First-principles data

formula; symmetry; system; functional; remark; hole mass (harmonic mean over directions) [m_e]
PbSe; Cmcm; free-standing 2D crystal, 4L; optB88-vdW; doubtful; 0.190
CdZn4S4Se; R3m; -; GGA-PBE; -; 0.343